Calculated properties

V6NiGa (Pm-3), (110) surface
functional: DFT-r2SCAN
E_surf: 2.6 J m-2